| Formula | Space group | System | Method | Volume [Å^3/atom] |
|---|---|---|---|---|
| Cd4Mg3S2Se5 | R3m | +2.4% biaxial strain in the (11-20) plane | HSE | 21.7 |
| AgAuLa$_{6}$O$_{12}$ | C2/m | -3% (001) biaxial strain | GGA-PBEsol | 14.7 |
| Al$_{3}$PdRh$_{2}$Zr$_{3}$ | P$\bar{6}$2m | - | GGA-PBEsol | 17.0 |
| Cu$_{2}$NbO$_{6}$V | R3 | - | GGA-PBEsol | 10.4 |
| F$_{2}$OP$_{2}$Sr$_{2}$Ti$_{2}$ | I4/mmm | - | SevenNet-l3i5 (machine-learned potential) | 17.4 |
| Ag3Al5 | Cm | -2% biaxial strain in the (001) plane | HSE | 16.4 |
| Cr$_{4}$Mo$_{3}$ | C2/m | +1.5% (001) biaxial strain | GGA-PBEsol | 13.3 |
| CrIr$_{3}$ | Pm$\bar{3}$m | -0.75% [111] uniaxial strain | DFT-LDA | 13.2 |
| YScGaN3 | Imm2 | at 10 GPa | r²SCAN | 11.4 |
| AsLi$_{3}$SSe$_{3}$ | Cm | - | r²SCAN | 22.9 |
| AlRe$_{5}$ | Cmmm | - | optB88-vdW | 14.9 |
| AlCr$_{3}$MnSe$_{8}$Zn | R3m | - | r²SCAN | 21.3 |